Calculated properties

Q: What does r2SCAN give for cubic AlFe$_{2}$S$_{4}$ (#227)?
A: The crystal density is 3.48 g/cm3, the energy relative to competing phases is 64 meV per atom, the cohesive energy (E$_{coh}$) is 4.27 eV/atom and the DOS(E$_{F}$) is 0.66 per eV per atom.

Task: estimate the r2SCAN result for BaIr2Zn2B (P4/mmm).
Answer: G-modulus 76 GPa and elastic modulus 184 GPa